Computed values

With PBEsol, we obtain for Sr₂Y₂AgAuSe₆ in No. 38 a computed bandgap of 1.21 eV.
With r2SCAN, we obtain for SrMgTe₂ in No. 166 (with the lattice vectors of CaMgTe₂) a computed bandgap of 1.97 eV.